Q: What does RPBE give for KYHf2O6 in Amm2, No. 38?
A: The V/N is 14.4 Å3/atom.

Task: estimate the PBEsol result for In4Te2SeS in Fmm2 (-1% biaxial strain in the (010) plane).
Answer: V/N 27.7 Å3/atom